First-principles data

BaMgAl4CSe6(1 1 1) surface (F-43m) was studied in r²SCAN (remark: may be polar), where its surface energy γ equals 0.8 J m-2. Within r²SCAN, CaGe4O9(1 0 0) surface (C2) is found to have a surface energy γ of 1.2 J m-2.